DFT results

Crystal, Symmetry, System, Theory, Result
CsYCdSe3, Cmcm, "gap: HSE06, wavelength: 589, thickness: 500", "an independent-particle absorption spectrum with spin-orbit coupling (r²SCAN, with HSE06's shift)", "theoretical blueshift of the optical absorption onset from the electronic band gap, spin–orbit effects included 0.10 eV; n(589 nm) with SOC 2.42; birefringence Δn at 589 nm including spin-orbit coupling 0.168"
ThIrSb, F-43m, "gap: HSE06, wavelength: 589, thickness: 500", "an independent-particle absorption spectrum with spin-orbit coupling (PBE, with HSE06's shift)", "theoretical blueshift of the optical absorption onset from the electronic band gap, spin–orbit effects included 0.03 eV; spread of the absorption onset energy E_onset between polarisations (with SOC) 0.00 eV; absorption coefficient at 589 nm with SOC 42.93 per μm; maximum theoretical photovoltaic efficiency of a 500 nm thick absorber layer including spin-orbit coupling 28.9 %; n(589 nm) with SOC 5.19; birefringence Δn at 589 nm including spin-orbit coupling 0.000"
KAuS2, C2/m, "gap: HSE06, wavelength: 589, thickness: 500", "an independent-particle absorption spectrum with spin-orbit coupling (r²SCAN, with HSE06's shift)", "theoretical blueshift of the optical absorption onset from the electronic band gap, spin–orbit effects included 0.99 eV; n(589 nm) with SOC 2.66; birefringence Δn at 589 nm including spin-orbit coupling 1.406"
K3CuAu2As2, C2/m, "gap: HSE06, wavelength: 589, thickness: 500", "an independent-particle absorption spectrum with spin-orbit coupling (r²SCAN, with HSE06's shift)", "theoretical blueshift of the optical absorption onset from the electronic band gap, spin–orbit effects included 0.03 eV; n(589 nm) with SOC 3.76; birefringence Δn at 589 nm including spin-orbit coupling 1.305"
Zn6Ge3Se5S7, Cm, "gap: HSE06, wavelength: 589, thickness: 500", "an independent-particle absorption spectrum with spin-orbit coupling (r²SCAN, with HSE06's shift)", "theoretical blueshift of the optical absorption onset from the electronic band gap, spin–orbit effects included 0.00 eV; n(589 nm) with SOC 2.57; birefringence Δn at 589 nm including spin-orbit coupling 0.049"
BaYAgTe3, Cmcm, "gap: HSE06, wavelength: 589, thickness: 500", "an independent-particle absorption spectrum with spin-orbit coupling (r²SCAN, with HSE06's shift)", "theoretical blueshift of the optical absorption onset from the electronic band gap, spin–orbit effects included 0.72 eV; n(589 nm) with SOC 3.20; birefringence Δn at 589 nm including spin-orbit coupling 0.085"
YBi2O4Cl, P4/mmm, "gap: HSE06, wavelength: 589, thickness: 500", "an independent-particle absorption spectrum with spin-orbit coupling (PBE, with HSE06's shift)", "theoretical blueshift of the optical absorption onset from the electronic band gap, spin–orbit effects included 0.49 eV; spread of the absorption onset energy E_onset between polarisations (with SOC) 0.46 eV; absorption coefficient at 589 nm with SOC 0.00 per μm; maximum theoretical photovoltaic efficiency of a 500 nm thick absorber layer including spin-orbit coupling 6.4 %; n(589 nm) with SOC 2.43; birefringence Δn at 589 nm including spin-orbit coupling 0.132"